First-principles data

With r2SCAN+rVV10, we obtain for an F atom (bonded to C) of intact adsorbed CHF3 on bare monoclinic HfO2(001) (coverage 0.95 per nm²) (remark: the surface is metastable, as it has a lower form; a bond of the surface opens) a bonded F–C distance of 1.31 Å and a height along the surface normal, measured from the adsorbate-free slab's topmost heavy atom of 2.7 Å.